{"compound": "diffusion of the pair of substitutional Zn and a vacancy on Si sites along the (211) twin boundary in C11b MoSi2", "method": "DFT (r2SCAN)", "remark": "not checked against measurements; may be too low, as the bulk's cell is small", "defect segregation energy, E_seg, from the MoSi2 bulk to the boundary (negative for attraction) [eV]": -2.48}
{"compound": "diffusion of the Mo vacancy along the coincidence interface of tetragonal MoSi2(110) with Ti(0001)", "system": "matched at 4:9 surface cells, rotated by 0.1°, Ti strained by 2.8% and 2.5%", "method": "DFT (r2SCAN)", "remark": "this method missed its lab check; an idealized interface; metastable, as the host can rebuild around the defect", "defect segregation energy, E_seg, from the MoSi2 bulk to the boundary (negative for attraction) [eV]": -2.59}